With PBEsol+DMFT, we obtain for CrMgBr₆ in R3̄, rhombohedral a theoretical band-gap energy of 0.00 eV.
Calculations on BaPd2As2 in P4/mmm (at 3 GPa) with LAK yield a mean density of states in a window of roughly ±0.2 eV centred on EF of 0.304 states/eV per atom.
Calculations on Au3GaSbBi in P21/m (on the lattice of Au3InSbBi) with hybrid DFT (HSE06) yield a mean density of states in a window of roughly ±0.4 eV centred on EF of 0.297 states/eV per atom.
With r2SCAN+rVV10, we obtain for VPdGa in P63/mmc (remark: not the ground state; doubtful) a theoretical band-gap energy of 0.00 eV.
With SevenNet-l3i5 (machine-learned potential), we obtain for Co₇Ti₂ in Fmmm, orthorhombic an average volume per atom of 12.0 Å3/atom.
Calculations on Sb₂As₂Te₃ in Pm, monoclinic with rev-vdW-DF2 yield an average volume per atom of 29.1 Å3/atom.
Calculations on TaTl₂NaSe₄ in I4̄2m, tetragonal with hybrid DFT (HSE06) yield a theoretical minimum direct band gap of 2.502 eV and a harmonic mean of the directional hole effective masses of 0.453 m₀.
With DFT (PBEsol), we obtain for RbPdAu3C6N6 in P312 an average volume per atom of 19.0 Å3/atom.